Pb3GeSe4 (Pm-3m), on the lattice of Ba3GeSe4 | PBE0 | calculated smallest valence-to-conduction band gap at the same k-point: 1.592 eV
NaCu7O4 (C2/m), +3% shear strain between [010] and [001] | GGA-PBE | elastic strain energy: 0.192 meV/atom | shear stress σs: 0.173 GPa
Ti2NbCN2 (Immm) | GGA-PBEsol | DOS near EF (about ±0.2 eV): 0.363 states/eV per atom
PdTe2 (P-3m1), -3% biaxial strain in the (0001) plane | GGA-PBEsol | cell parameter a: 3.918 Å | lattice parameter c: 5.261 Å | mass density: 8.587 g/cm³ | nearest-neighbor distance averaged over all atoms: 2.677 Å | min. Pd–1NN distance: 2.677 Å | longest center-to-vertex distance in the Pd coordination polyhedron: 2.677 Å; vs observed: unstrained PdTe2 (Cd(OH)2 type, P-3m1): a = 4.037, c = 5.126 Å (293 K, X-ray powder diffraction); unstrained PdTe2 (CdI2 type, P-3m1): density = 8.29 g/cm³ (polycrystal)
t-zirconium oxide, at 8 GPa | rSCAN | me*: 0.79 m_e
TiSn2S3Se3 (P3m1) | rev-vdW-DF2 | ΔEf: -0.7 eV atom⁻¹
Pr2MgSnO6 (P4/mmm), at 10 GPa | GGA-PBEsol | DOS near EF (about ±0.2 eV): 1.725 states/eV per atom | spin polarization P close to the Fermi level: 100 % | maximum spin magnetic moment on a single atom: 1.914 μ_B
Ti5C2N3 (C2/m), +1% biaxial strain in the (001) plane | GGA-PBE | DOS near EF (about ±0.2 eV): 0.358 states/eV per atom | elastic strain energy: 3.707 meV/atom | average in-plane normal stress (+ tensile, − compressive): 5.850 GPa
Cs2BaHfS4 (P-3m1) | GGA-PBE | ΔEf: -1.3 eV atom⁻¹
HfSi5N8 (I-4) | GFN1-xTB (tight binding) (remark: doubtful) | harmonic mean of the directional hole effective masses: 3.468 m_e
MgGeO2I2 (Pmm2) | DFT-LDA | cell volume per atom: 20 A^3/atom
GeSiO4 (C2), C2 order with 12% unlike pairs | GGA-PBE (remark: doubtful: the cells may differ in a second way, such as a distortion that only some of them made, so their differences needn't come from the stated change) | ΔEf: -2.2 eV atom⁻¹
Ag2AuSn (Pmm2) | GGA-PBEsol | cell volume per atom: 18 A^3/atom
GeSSe (P3m1) | rVV10 (remark: without LO-TO splitting) | top zone-centre optical mode: 319 cm⁻¹
GeSe (germanium monoselenide) (P63/mmc) | DFT-LDA | DOS near EF (about ±0.4 eV): 0.162 states/eV per atom
wurtzite GaN (P63mc) | DFT-LDA | total (electronic + ionic) dielectric constant: 10; vs observed: static permittivity = 10 (300 K)